DFT results

- TiF3 (C2/c, no. 15): r2SCAN+U E_VBM − E_VBM(opposite spin) 4.54 eV, fully spin-polarised energy range at the bottom of the conduction band 0.69 eV
- Hg5Eu (Cmmm, no. 65): r²SCAN number of electrons in occupied 5d states per Eu atom 2.2, europium 5d band centre (filled states only, Fermi level at zero) -3.04 eV, number of electrons in occupied 4f states per Eu atom 6.9, europium 4f band centre (filled states only, Fermi level at zero) -0.48 eV, number of electrons in occupied 5d states per Hg atom 9.9, mercury 5d band centre (filled states only, Fermi level at zero) -7.43 eV
- K3RuO3 (Cmcm): r²SCAN ΔE to next VB (same spin) 0.32 eV
- CaRhAg (Imma): r²SCAN partial DOS of Ca 3d states at EF per eV and Ca atom 0.23, partial DOS of Rh 4d states at EF per eV and Rh atom 1.33, partial DOS of Ag 4d states at EF per eV and Ag atom 0.11
- SnIn4MnS8 (R3m, no. 160): r²SCAN plasma energy ħω_p 1.56 eV, RMS Fermi velocity 5.27 ×10⁵ m/s, product of resistivity and mean free path 111 ×10⁻¹⁶ Ω m², smallest intraband plasma frequency 1.50 eV, maximum plasma frequency 1.59 eV, product of bulk resistivity and mean free path (ρ0λ) along the optimal axis 106 ×10⁻¹⁶ Ω m²
- TiMnKSe3 (P-1, no. 2): r²SCAN electron effective mass along the b axis 0.41 m_e, electron effective mass at 2° from c* 24 m_e, effective mass of electrons at an angle of 2° to the normal of the (100) plane 46 m_e
- FeSO4F (P-1, no. 2): r2SCAN+U K0 56 GPa
- CaPdGe (Imm2): r²SCAN shear modulus G 38.0 GPa, Young's modulus E 99.0 GPa, lateral contraction ratio ν 0.30, crystal density 6.11 g/cc, B 81.9 GPa, universal anisotropy index A^U 0.26
- SnK4Se4 (Pnma, no. 62): r2SCAN+rVV10 effective mass of electrons 0.41 m_e
- Nb2TaTi4 (P-1, no. 2): r²SCAN second-order elastic constant C11 211 GPa, second-order elastic constant C12 99.6 GPa, second-order elastic constant C13 93.2 GPa, second-order elastic constant C22 185 GPa, second-order elastic constant C23 129 GPa, second-order elastic constant C33 194 GPa
- K3Pd3P2 (R-3m): r²SCAN partial DOS of Pd 4d states at EF per eV and Pd atom 0.41, partial DOS of P 3p states at EF per eV and P atom 1.04
- Cd3Zr5 (P4/mmm, no. 123): r²SCAN ε″ (interband, 0.5 eV) 67, ε″ (interband, 0.75 eV) 44, ε″ (interband, 1 eV) 34, ε″ (interband, 1.25 eV) 29, ε″ (interband, 1.5 eV) 26, ε″ (interband, 2 eV) 19